[r2SCAN+U shifted to the HSE06 gap] CuNiF4 [Pc]: onset of direct absorption at 1 per μm = 4.54 eV, calculated onset above band gap = 0.11 eV, onset of direct absorption at 10 per μm = 5.29 eV, direct absorption at 589 nm = 0.00 per μm, efficiency of an ideal solar cell 0.5 μm thick by direct absorption = 0.0 %
[r2SCAN+U+rVV10] tetragonal Cu2MnBr4 [I-42m]: site moments (Mn) = 4.42 μB
[r²SCAN] trigonal Hf2Pd4In3 [P-3m1]: mean Bader charge (Hf) = 1.68 e, mean Bader charge (Pd) = -0.98 e, mean Bader charge (In) = 0.18 e
[r²SCAN] cubic K4MgU3O12 [Im-3m]: energy above hull = 16 meV/atom, cohesive energy = 5.75 eV/atom, density = 5.94 g/cm³, formation energy with spin-orbit coupling = -3.008 eV/atom
[r2SCAN+rVV10] Ba8RhP3Br4 [R-3m]: mean Bader charge (Ba) = 1.33 e, mean Bader charge (Rh) = -1.60 e, mean Bader charge (P) = -1.87 e, mean Bader charge (Br) = -0.85 e
[r²SCAN] hexagonal Ag2Al [P-62m]: bulk modulus = 109 GPa
[r²SCAN] hexagonal Ni12Pd2Si7 [P-6]: volume = 11.3 Å³ per atom
[r2SCAN+U+rVV10] MoP5O15 [P21/m]: electrons per atom (filled shells, Mo 4d) = 3.7, band centre from the valence band top (filled shells, Mo 4d) = -3.77 eV, electrons per atom (filled shells, P 3p) = 1.1, band centre from the valence band top (filled shells, P 3p) = -6.44 eV, electrons per atom (filled shells, O 2p) = 4.8, band centre from the valence band top (filled shells, O 2p) = -3.86 eV
[r2SCAN+rVV10] monoclinic KPb2NpBr8 [P2/m]: hole mass (at 10° from [101]) = 4.6 m_e, hole mass (at 12° from [10−1]) = 23 m_e
[r²SCAN] rhombohedral Ta2V3Ru [R-3m]: interband ε2 (0.5 eV) = 50, interband ε2 (0.75 eV) = 37, interband ε2 (1 eV) = 35, interband ε2 (1.25 eV) = 32, interband ε2 (1.5 eV) = 38, interband ε2 (2 eV) = 42
[r²SCAN] LaPdCuAl5 [Imm2]: reflectance (450 nm) = 60 %, reflectance (550 nm) = 62 %, reflectance (633 nm) = 60 %, reflectance (650 nm) = 60 %
[r²SCAN] orthorhombic Ca3MgPd3 [Cmcm]: plasma frequency = 3.71 eV, rms Fermi velocity = 5.79 ×10⁵ m/s, resistivity times mean free path = 21.6 ×10⁻¹⁶ Ω m², lowest plasma frequency = 3.54 eV, highest plasma frequency = 3.97 eV, resistivity times mean free path along best axis = 19.8 ×10⁻¹⁶ Ω m²
[r2SCAN shifted to the HSE06 gap] rhombohedral K2BaP2O7 [R32]: refractive index at 589 nm (across c) = 1.55, refractive index at 589 nm (along c) = 1.54
[r²SCAN] tetragonal NiIr4ZnGa2 [P4/mmm]: reflectance (450 nm) = 53 %, reflectance (550 nm) = 54 %, reflectance (633 nm) = 55 %, reflectance (650 nm) = 54 %
[r²SCAN] tetragonal La2Pd3AuSi4 [P-4m2]: colour CIELAB (L*) = 74, colour CIELAB (a*) = 2, colour CIELAB (b*) = 2, colour CIELAB (C*) = 3
[r2SCAN+rVV10] BaTe2 [Pnma]: mean electron mass = 0.56 electron masses